Mg_Ge in Ge (at the measured lattice, charge -1, spin 1/2, about Cs symmetry, nucleus: Ge with 4 Ge at 2.44 to 2.46 Å, 6.32 Å from the atom with the most spin, mean of 2 alike) was studied in DD-PBE0 on HSE06 geometries (remark: not fully relaxed; probably depends on the cell's size; sensitive to the k-mesh; the isotropic part lacks core polarization), where its isotropic component of the germanium-73 hyperfine tensor equals -0.69 MHz and its ⁷³Ge dipolar hyperfine constant T (A∥ = a_iso + 2T) equals -1.34 MHz.